{"formula": "o-phase Hf0.5Zr0.5O2 with W(001) top and bottom electrodes", "case": "Zr atom (bonded to 6 O at 2.08 to 2.32 Å; 2.0 Å from the defect's centre; 5.0 Å into the orthorhombic Hf0.5Zr0.5O2 from the electrode's outer plane that the polarization points towards) at an O vacancy (4.1 Å into the orthorhombic Hf0.5Zr0.5O2 from the electrode's outer plane that the polarization points towards) in a stack", "xc": "r2SCAN", "remark": "one small model of the interface", "topological (Bader) charge of Zr in the ground state [e]": 2.21}
{"formula": "monoclinic HfO2", "case": "tungsten–vacancy defect pair (W_Hf–V_O), charge 0, spin 1, on the O site with 4 Hf at a mean 2.20 Å, about C1 symmetry, nucleus: O with 1 W at 2.16 Å and 3 Hf at 2.17 to 2.20 Å, 2.16 Å from the atom with the most spin", "xc": "HSE06", "¹⁷O HFC principal value Aii (lowest in magnitude) [MHz]": 0.87, "intermediate-magnitude principal value of the ¹⁷O hyperfine tensor [MHz]": -2.00, "¹⁷O principal hyperfine coupling constant (largest in magnitude) [MHz]": 6.85, "core contribution to the ¹⁷O Fermi contact term [MHz]": 0.95}
{"formula": "amorphous Ga-Zn-O with Ga:Zn = 1:2", "case": "O atom (neighbours Ga at 1.84 Å (which has 4 O), Ga at 1.88 Å (3 O), Ga at 1.92 Å (4 O); 3.19 Å from the defect) at an O vacancy holding one H (charge 0; as H on metal; the missing O was bonded to 1 Ga and 2 Zn; nearest metals Zn at 1.2 Å, Ga at 1.7 Å, Zn at 2.5 Å, Zn at 3.3 Å and Ga at 3.4 Å)", "xc": "LAK on r2SCAN geometries", "remark": "not checked against measurements; a learned potential made the glass; it may ionize in a larger cell; this form is never the stable one in HSE06", "¹⁷O Fermi contact term [MHz]": -36.0, "smallest-magnitude principal component of the oxygen-17 hyperfine interaction [MHz]": -28.3, "¹⁷O hyperfine principal value (intermediate in magnitude) [MHz]": -28.4, "largest-magnitude ¹⁷O A-tensor principal component [MHz]": -51.2}
{"formula": "amorphous In-Ga-Zn-O (In:Ga:Zn = 2:1:3)", "case": "O atom (neighbours Ga at 1.82 Å (which has 4 O), Zn at 1.95 Å (5 O), Zn at 2.06 Å (4 O), In at 2.14 Å (6 O)), pristine structure from quench run 5, 1 eV line broadening, absolute energy scale set by the measured peak of ZnO", "xc": "r2SCAN with a full core hole", "remark": "such values missed their lab check; a learned potential made the glass", "O K-edge absorption onset at a cross section of 0.25 Mb [eV]": 532.78, "O K-edge XAS centroid (528–548 eV) [eV]": 539.06, "O K-edge XAS peak position (1st of 3 peaks) [eV]": 534.6, "O K-edge photoabsorption peak location (no. 2 of 3) [eV]": 538.3, "O K-edge absorption peak energy (3rd of 3 peaks) [eV]": 542.1}
{"formula": "the reaction Si3H8* → SiH3SiH2* + SiH3* on Si-terminated C54-TiSi2(111) precovered with 3.7 N(CH3)2 per nm²", "case": "1.36 nm² cell", "xc": "RPBE//rev-vdW-DF2", "remark": "not checked against measurements; an adsorbed state may be short-lived; it may split as it lands", "ΔE of reaction with adsorbates at infinite separation [eV]": 1.17}
{"formula": "bare β-Si3N4(0001)", "case": "surface Si atom (bonded to 3 N, and to O of the adsorbate; 0.3 Å below the adsorbate-free surface's top heavy atom; Si-N 1.61 to 1.81 Å, Si-adsorbate O 1.78 Å) beside intact adsorbed CO2, coverage 0.67 per nm²", "xc": "HSE06 ΔSCF on r2SCAN+rVV10 geometries", "remark": "its lab check passed, but had no case like this; the surface is metastable, as it has a lower form", "binding energy Eb of the silicon 2p3/2 level with respect to the vacuum level of the surface without adsorbates (calibrated to one measured line) [eV]": 107.36, "Si 2p3/2 core-level shift with respect to the substrate line [eV]": 0.55}
{"formula": "(K,Ta)-substituted perovskite CaTiO3 with 4 K_Ca and 4 Ta_Ti in a 8-f.u. cell", "case": "one quasirandom arrangement, vanishing stress tensor, sp. gr. P1, pseudocubic directions labeled so that a ≤ b ≤ c", "xc": "PBEsol on r2SCAN+rVV10 geometries", "remark": "not checked against measurements", "⟨Z*aa⟩ of O [e]": -3.13, "average Born dynamical charge of O along b [e]": -3.09, "average c-axis Born charge of oxygen [e]": -3.02}
{"formula": "hydroxylated bixbyite Y2O3(111) surface with 3.1 bridging OH/nm²", "case": "band of the O-H stretch of OH bonded to three Y (2 modes per cell) at the reacting site before the step O-H* + MoO2Cl2 → O-MoO2Cl* + HCl, supercell cross-section 1.9 nm²", "xc": "PBEsol", "remark": "such values missed their lab check in r2SCAN+rVV10", "mean harmonic wavenumber weighted by IR intensity [cm-1]": 3719}
{"formula": "bilayer of GaSe-type GaInTe2 (Te-Ga-In-Te from the bottom) on GaSe-type GaInTe2 (Te-In-Ga-Te from the bottom) in AbbA CbbC stacking", "case": "stacking order: bottom → top, anions: uppercase", "xc": "rev-vdW-DF2", "remark": "not checked against measurements", "rigid-layer shear mode frequency [cm-1]": 15.0, "out-of-plane rigid-layer mode frequency [cm-1]": 19.6}
{"formula": "rutile GeO2", "sg": "P42/mnm", "case": "Ta on Ge's site, net spin 0 μB at charge +1 and 1 μB at charge 0", "xc": "DD-r2SCAN", "remark": "such values missed their lab check", "vertical optical ionization energy, electron to the conduction band, initial charge state 0 [eV]": 1.67, "vertical transition energy for radiative hole capture, initial charge state 0 [eV]": 3.33}
{"formula": "Pd2Al3", "sg": "#164", "case": "O at a vacancy of Pd near Pd on Al's site, single substitution at one Al site, Wyckoff 2d", "xc": "PBEsol", "remark": "not checked against measurements", "formation energy relative to that of interstitial O next to a vacancy of Al, vacancy on the 2d Al site [eV]": -0.69}
{"formula": "alpha-cristobalite SiO2 (101) surface carrying 4.9 × 10¹⁴ single silanols/cm²", "case": "band of the Si-O stretch of OH bonded to Si (mixed with the motion of the slab's own bonds; the lower in wavenumber of 2 such; 3 modes per cell) at the reacting site after the step O-SiMe3* + MoO2Cl2 → O-MoO2Cl* + SiMe3Cl (earlier: SiMe3(NMe2) binds at O-H and loses NMe2 as HNMe2), supercell cross-section 1.6 nm²", "xc": "r2SCAN+rVV10", "remark": "such values missed their lab check in r2SCAN+rVV10; the product may have lower forms", "mean harmonic wavenumber weighted by IR intensity [cm-1]": 925, "vibrational wavenumber in the harmonic approximation with hydrogen exchanged for deuterium [cm-1]": 918}
{"formula": "amorphous Al2O3 surface at a coverage of 7.2 OH per nm²", "case": "C atom (in a molecule with no bond to the surface; bonded to 2 C and F; one of 2 alike) of intact adsorbed hexafluorobutadiene, 0.90 nm⁻² coverage", "xc": "r2SCAN ΔSCF on r2SCAN+rVV10 geometries", "remark": "not checked against measurements; one small patch, and a learned potential made the glass; the surface is metastable, as it has a lower form", "ΔEB(C 1s) relative to C(2 C, F) in gaseous C4F6 [eV]": -1.41, "initial-state part of the C 1s shift (relative to C bonded to 2 C and F in gaseous C4F6) [eV]": -0.46, "final-state (screening) part of the C 1s shift (relative to C bonded to 2 C and F in gaseous C4F6) [eV]": -0.95}
{"formula": "reaction of Sc(NH2)Br2 with NH3 to form Sc(NH2)2Br and HBr in the gas phase", "xc": "collision-limit rate theory on PBE0-D3(BJ)//ωB97X-D3(BJ)", "remark": "the same calculation in ωB97M-V missed its lab check on rates; no saddle was found, and the real rate may be far lower; the pair may be trapped as a complex", "log10 k∞ at 100 °C (upper limit, k∞ in cm³ molecule⁻¹ s⁻¹)": -24.8, "log10 k∞ at 200 °C (upper limit, k∞ in cm³ molecule⁻¹ s⁻¹)": -21.4, "log10 k∞ at 300 °C (upper limit, k∞ in cm³ molecule⁻¹ s⁻¹)": -19.2, "log10 k∞ at 400 °C (upper limit, k∞ in cm³ molecule⁻¹ s⁻¹)": -17.6}
{"formula": "Ge", "sg": "#227", "case": "30° Shockley partial dislocation with an Fe interstitial, Burgers vector 1/6⟨112⟩, line along ⟨110⟩, glide plane (111), core structure: glide set, with its core atoms paired along the line, one defect per 16.1 Å of line", "xc": "r2SCAN", "shortest interatomic distance from Fe in the bulk crystal (charge state +1) [Å]": 2.51, "Löwdin atomic charge on Fe in the bulk (q = +1) [e]": 0.82, "Hirshfeld magnetic moment of Fe in the bulk in charge state +1 [Bohr magnetons]": 2.67}
{"formula": "amorphous In-Ga-Zn-O (In:Ga:Zn = 2:3:1)", "case": "In atom (bonded to 6 O; to 5 O without the defect; 3.43 Å from the defect) at an O vacancy holding one H (charge +1; as H on metal; the missing O was bonded to 1 In, 2 Ga and 1 Zn; nearest metals Ga at 1.8 Å, Zn at 2.2 Å, In at 2.4 Å, Ga at 3.1 Å and Zn at 3.5 Å)", "xc": "HSE06 on r2SCAN geometries", "remark": "such values missed their lab check, which had only other elements; a learned potential made the glass; includes a lasting rearrangement of the glass", "C_Q (e²qQ/h) of ¹¹⁵In [MHz]": 262}
{"formula": "RuCl2(CO)3 adsorbed on Ru(0001) already carrying 10.1 O adatoms per square nanometre", "case": "cell cross-section 1.59 nm^2", "xc": "optB88-vdW//rev-vdW-DF2", "remark": "the same calculation in rev-vdW-DF2 missed its lab check on clean surfaces", "adsorption energy E_ads (negative = bound) [eV]": -2.67}
{"formula": "ferroelectric Pca2_1 Hf0.5Zr0.5O2(001) film sandwiched between Ti-terminated TiN(111) electrodes under short-circuit conditions", "case": "8 cation planes thick, ordered alloy, rock-salt TiN strained to fit the film, abrupt single-domain model, polarization counted from cubic fluorite, with Zr in place of all the outermost cations at its top interface, polarized away from the top interface", "xc": "LDA on r2SCAN+rVV10 geometries", "remark": "not checked against measurements; the film became distorted at an interface; the reference film became distorted at an interface", "change in electron barrier height at the top interface relative to the stoichiometric interface [eV]": 0.05}
{"formula": "planar-constrained hexagonal h-GaN with 4.17% of the cations replaced by Be and 4.17% by Si", "case": "zero pressure, one Ga44Be2Si2N48 SQS", "xc": "r2SCAN+rVV10", "cell volume divided by the number of cation sites [Å³]": 21.80, "c/a ratio": 1.443}
{"formula": "amorphous InGaZnO4 (cooled at 3 K/ps)", "case": "O atom (of a hydroxyl; neighbours Ga at 1.89 Å (which has 4 O), Zn at 2.03 Å (4 O), Zn at 2.13 Å (5 O); H at 1.018 Å; 1.02 Å from the defect) at interstitial H (charge +1; as a hydroxyl; nearest metals Ga at 2.2 Å, Zn at 2.4 Å, Zn at 2.4 Å, Zn at 2.5 Å and In at 2.7 Å)", "xc": "HSE06 ΔSCF on r2SCAN geometries", "remark": "a learned potential made the glass; without the cell's charged background, about 0.2 eV higher per unit of positive charge", "O 1s core-level shift (CLS) from the mean O binding energy in the pristine film [eV]": 1.05}
{"formula": "polar orthorhombic HfO2 (space group 29) with cation-site La at 6.25% and compensating O vacancies on 1.56% of the O sublattice", "case": "Hf30La2O63 SQS (one configuration), (111) film strained biaxially by +2%, collective polarization reversal with role reversal of polar and spacer layers", "xc": "r2SCAN", "remark": "the same calculation in r2SCAN+rVV10 missed its lab check; another path to the same state is lower; real films switch at far lower fields", "theoretical intrinsic coercivity from the steepest slope of the polarization-reversal path, forward [MV/cm]": 8.4, "Ec,int from the path's maximum slope, backward direction [MV/cm]": 10.1}
{"formula": "intact O site in the near-interface region of HfO2 on Si(001)", "case": "0.0 Å into the Si from interface 1, the upper (001) face of Si against HfO2, total charge +1, reaction: H in a bond of the channel → H on the interface's O", "xc": "HSE06 + transition-state theory with a kT/h prefactor", "remark": "one path at one site in one model; an end point may not be fully relaxed; the path dips below its start; not checked against measurements", "log₁₀ of the forward reaction rate (s⁻¹) including zero-point energy at 125 °C": -7.4, "log₁₀ of the forward reaction rate (s⁻¹) including zero-point energy at 400 °C": 1.1}
{"formula": "RhAl (CsCl prototype), Σ5 (310)[001] symmetric tilt GB, Nb on Al site", "case": "Al-site substitution at the site of greatest compression, GB area per solute 0.84 nm²", "xc": "r2SCAN", "remark": "not checked against measurements", "E_seg vs. substitutional solute in bulk RhAl (E_seg < 0: segregation favored) [eV]": -0.75}
{"formula": "H ingress at the Si-terminated (021) face of ZrSi2", "case": "axes c < a < b, 1.6 H atoms/nm², from its most stable site up to 2.58 Å deep to that 2.58 to 5.16 Å deep", "xc": "r2SCAN+rVV10 on rescaled rev-vdW-DF2 geometries", "remark": "not checked against measurements", "zero-point-exclusive overall barrier height [eV]": 0.54}
{"formula": "V_N–2H complex near the Al2O3/GaN(0001) interface", "case": "interface 2 (Al2O3 on N-polar GaN(000-1)), 0.9 Å into the GaN", "xc": "HSE06", "remark": "one site in one model; includes a wider rearrangement of the stack; the defect moves or rebonds away from this site; an unsure charge correction; the passivant doesn't stay bonded at the defect; not checked against measurements", "binding energy w.r.t. 2 gas-phase H atoms (positive when bound), Fermi level at the valence band edge of GaN [eV]": 7.06}
{"formula": "MgO", "sg": "#225", "case": "magnesium-site osmium, charge -1, spin 1/2, about D4h symmetry, nucleus: Mg with 6 O at 2.08 to 2.13 Å, 2.94 Å from the atom with the most spin, mean of 4 alike", "xc": "r2SCAN on HSE06 geometries", "remark": "the isotropic part lacks core polarization", "A_iso(²⁵Mg) [MHz]": -0.48, "b(²⁵Mg) = (A∥ − a)/2 [MHz]": -0.13}
{"formula": "cubic InP", "sg": "#216", "case": "silicon–vacancy defect pair (Si_In–V_In), charge -1, spin 1/2, about C1 symmetry, nucleus: In with 4 P at 2.54 to 2.57 Å, 2.55 Å from the atom with the most spin", "xc": "HSE06", "local spin population from Voronoi analysis [electrons]": 0.005, "PAW-sphere s spin population of the atom [electrons]": -0.004, "site-projected net spin of p character (PAW sphere) [electrons]": -0.003, "d-projected spin magnetization within the atom's PAW sphere [electrons]": 0.009}
{"formula": "amorphous Al3O3N with one added Rh atom", "case": "EF = Eg/2 above the VBM", "xc": "PBEsol on r2SCAN geometries", "remark": "not checked against measurements; a learned potential made the glass", "lowest-energy charge state [e]": 1}
{"formula": "rutile TiO2", "case": "titanium-site gold, net magnetization 0 μB (q = +1), 1 μB (q = 0)", "xc": "HISS", "remark": "one charge is never the lowest (negative U); depends on the cell's size; the host also self-traps holes; a lower state was found; such barriers missed their lab check, and real ones can be far lower", "hole capture barrier Eb (classical, CCD, initial charge state q = 0) [eV]": 0.22, "ΔEb for h⁺ capture (Marcus), initial charge state 0 [eV]": 0.18}
{"formula": "gaseous GeMeF3", "case": "name: trifluoro(methyl)germane", "xc": "binary-encounter-Bethe (BEB) theory on G0W0 levels//ωB97X-D3(BJ)", "remark": "not checked against measurements", "total electron impact ionisation cross-section at 200 eV [Å²]": 7.72, "total electron impact ionisation cross-section at 500 eV [Å²]": 4.93, "total electron impact ionisation cross-section at 1000 eV [Å²]": 3.09}
{"formula": "bare InAs(110)", "case": "etch step *AsH + HF(g) → F (on 1 In) + *AsH-H (HF splitting its H-F bond; once the site has reacted with 1 HF), 1.57 nm² cell", "xc": "rev-vdW-DF2//r2SCAN+rVV10", "remark": "not checked against measurements; a higher saddle may lie on the way; the saddle covers only a later part of the step", "E_act (adsorbed reactants → TS) [eV]": 1.14, "ETS (relative to separated reactants) [eV]": 0.09}
{"formula": "SiH3N(CH3)2 adsorbed on Si-terminated PtSi(011) (axes b < a < c) precovered with 3.8 PF3 per nm²", "case": "cell cross-section 1.58 nm^2", "xc": "rev-vdW-DF2", "remark": "the layer rearranges into a lower form than its reference", "net adsorbate charge (Bader partitioning of the electron density) [e]": 0.06, "ΔΦ (after minus before adsorption) [eV]": -0.63, "highest harmonic vibrational frequency of the adsorbate [cm-1]": 3100}